We ran HSE06 on Al5Ru6Si (Cmmm) and found that its theoretical band gap is 0.00 eV. When SnRu6Hf (P4/mmm) is calculated with HSE06, the theoretical band gap is 0.00 eV. We ran r2SCAN on germanium (R-3m) and found that its theoretical band gap is 0.00 eV. We ran vdW-DF on ordered Ni3Si0.5Ge0.5 (P4/mmm) (+1% axial strain in the [100] direction) and found that its theoretical band gap is 0.00 eV. When Ru2CdP (Cmcm) is calculated with r2SCAN, the theoretical band gap is 0.00 eV. We ran HISS on BaCaMnO4 (I4mm) and found that its theoretical band gap is 2.78 eV. When YCa2SrTe4 (P2/m) is calculated with HSE06, the theoretical band gap is 0.00 eV. When Y2TaNbPb2 (P-4m2) is calculated with HSE06, the theoretical band gap is 0.00 eV. When Y3Ni4Pb4 (Immm) is calculated with r2SCAN+rVV10, the theoretical band gap is 0.00 eV. When CeCs2Br6 (P-3m1) is calculated with PBEsol+D3(BJ), the theoretical band gap is 1.26 eV. When In3AuZr2 (R-3m) (using the Zr2AuAl3 cell parameters) is calculated with HSE12, the theoretical band gap is 0.00 eV. We ran HSE06 on Pb2ZnTi (P4/mmm) and found that its theoretical band gap is 0.00 eV. When Sn2Ni2NbY (R3m) is calculated with GW (G0W0 from PBE) (remark: doubtful: the step to a band edge, which was taken from another method's bands, may not hold here), the theoretical band gap is 0.75 eV. We ran HSE06 on YLuO3 (Pnma) (+1.5% biaxial strain in the (100) plane) and found that its theoretical band gap is 5.90 eV. We ran SCAN on sodium octafluorotantalate (C2/c) (under 8 GPa pressure) and found that its theoretical band gap is 5.66 eV. We ran r2SCAN-L on In3P2Sb (I4/mmm) (under 3 GPa pressure) and found that its theoretical band gap is 0.00 eV. We ran vdW-DF-cx on Ta8Te3 (R-3m) and found that its theoretical band gap is 0.00 eV. When Ti3S3Se2Te (P3m1) (on the lattice of Mo3S3Se2Te) is calculated with HSE06+D3(BJ), the theoretical band gap is 0.00 eV. When AlNi4La (Cmmm) is calculated with v2-sregTM, the theoretical band gap is 0.00 eV. We ran WC on ReZnPb2O6 (I4/m) and found that its theoretical band gap is 0.00 eV. We ran HSE06 on YFeGe2 (Cmcm) and found that its theoretical band gap is 0.00 eV. When Nb3GeO6 (P6322) (using the Nb3SnO6 cell parameters) is calculated with HSE06, the theoretical band gap is 0.00 eV. When C23H6F10O2S2 (P-1) is calculated with HISS, the theoretical band gap is 2.17 eV. We ran r2SCAN-L on Pd3HfTe2Se6 (P1) and found that its theoretical band gap is 0.00 eV. We ran PBEsol on Ga6InP4Sb3 (Cm) (+0.5% axial strain in the [010] direction) (remark: doubtful: the gap is so narrow that the bands may be crossed or inverted) and found that its theoretical band gap is 0.04 eV. When monoclinic zinc tungstate is calculated with HSE06, the theoretical band gap is 4.46 eV. When PtSe (R-3m) is calculated with HSE06, the theoretical band gap is 0.00 eV. When BaRh2Sn (P63/mmc) (-1% biaxial strain in the (10-10) plane) is calculated with HSE06, the theoretical band gap is 0.00 eV. When Rb2TlTb3S6 (C2/m) is calculated with HSE06, the theoretical band gap is 2.84 eV. We ran LDA (VWN) on Al4La3Ge2 (C2/m) and found that its theoretical band gap is 0.00 eV. We ran PBEsol on AlInZn3Se6 (R3) and found that its theoretical band gap is 1.27 eV. We ran LMBJ on ordered Hg0.5Mg0.5Se0.5Te0.5 (Pmn21) and found that its theoretical band gap is 1.11 eV.